Ir (space group Fm-3m), Ar_{i}, under 1 bar of Ar, if no compound forms
functional: PBEsol on rescaled r2SCAN geometries
remark: not checked against measurements; the small cell strains the interstitial, raising its energy
log10 of the equilibrium concentration of dissolved Ar in atoms per host atom at 100 °C: -217.1
log10 of the equilibrium concentration of dissolved Ar in atoms per host atom at 400 °C: -123.5
log10 of the equilibrium concentration of dissolved Ar in atoms per host atom at 800 °C: -80.2